Calculated properties

tetragonal MoB(001) on tetragonal PbTiO3(100) by r²SCAN+rVV10 with HSE06 band edges (remark: this method failed a lab check: a barrier's change between two metals on one substrate) -> φBn 0.39 eV, φBp 2.47 eV
cubic Sc3InN(110) on tetragonal Pr2O2Te(103) by r²SCAN+rVV10 with HSE06 band edges (remark: this method failed a lab check: a barrier's change between two metals on one substrate; 4f levels left out) -> φBn 0.44 eV, φBp 1.81 eV
W5Si3 on diamond(110) by r²SCAN with HSE06 band edges (remark: this method failed its lab check) -> φBn 4.43 eV, φBp 0.87 eV
Hf5Si3 on Si(111), with interfacial Al by r²SCAN with HSE06 band edges (remark: this method failed its lab check) -> φBn 0.43 eV, φBp 0.69 eV
orthorhombic CoB(001) on orthorhombic LaYO3(110) by r²SCAN+rVV10 with HSE06 band edges (remark: this method failed a lab check: a barrier's change between two metals on one substrate) -> φBn 3.38 eV, φBp 2.98 eV
RuAl(110) on a rock salt-type MgO(110) substrate by r²SCAN+rVV10 with HSE06 band edges -> φBn 2.82 eV
Ga on Si(111) by r²SCAN with HSE06 band edges -> φBn 0.79 eV, φBp 0.33 eV; vs experiment: Ga on Si: Schottky barrier for electrons = 0.78 eV (single crystal, (111) face, 298 K, cleaved surface, 1 monolayer Ga coverage)
Pm-3m PrHg(110) on R-3m RbTbSe2(10-14) by r²SCAN+rVV10 with HSE06 band edges (remark: this method failed a lab check: a barrier's change between two metals on one substrate; 4f levels left out) -> φBn 0.27 eV, φBp 2.27 eV
hexagonal ThNi2(0001) on monoclinic ScTaO4(010) by r²SCAN+rVV10 with HSE06 band edges (remark: this method failed a lab check: a barrier's change between two metals on one substrate) -> φBn 1.49 eV, φBp 4.30 eV
WSSe monolayer (S side down)/Pd(110) interface by r²SCAN+rVV10 with HSE06 band edges (remark: this method failed a lab check: a barrier's change between two contacts, against spectra) -> φBn 0.892 eV, φBp 1.038 eV
hexagonal TaB2(0001) on monoclinic AlGa3N4(010) [wurtzite (11-20)] by r²SCAN+rVV10 with HSE06 band edges (remark: this method failed a lab check: a barrier's change between two metals on one substrate) -> φBn 0.89 eV, φBp 2.84 eV
a-Ba0.7Nb0.3O1.45 in contact with 4H-SiC by r²SCAN with hybrid band edges (remark: a learned potential made the glass; this method failed a lab check: barrier for electrons) -> CBM of Ba0.7Nb0.3O1.45 relative to 4H-SiC -0.025 eV